| compound | symmetry | case | theory | result |
|---|---|---|---|---|
| gallium arsenide | - | migration of the Ge interstitial, q=0 | RPA+ on r²SCAN's orbitals | barrier to long-range migration in 3D 0.83 eV |
| monoclinic zirconium molybdate | C2/m | Nb-for-Mo substitution | DD-RSH-CAM | (2+/3+) charge transition level above the VBM 1.63 eV; (2+/3+) charge transition level below the CBM 4.28 eV; (1-/0) charge transition level above the VBM 2.51 eV; (1-/0) charge transition level below the CBM 3.40 eV |
| β-silicon nitride | - | Mg-vacancy pair (Mg$_{\mathrm{Si}}$–V$_{\mathrm{N}}$) | DFT-HSE06 | M$_{tot}$ (q = +1) 0 μB; M$_{tot}$ (q = -1) 0 μB; M$_{tot}$ (q = -2) 1 μB; M$_{tot}$ (q = -3) 0 μB |
| GeAsSe | C2/m | P on Se's site | r²SCAN+rVV10 with HSE06 band edges | FWHM at 300 K of the luminescence from hole capture by a centre of charge -1 0.21 eV |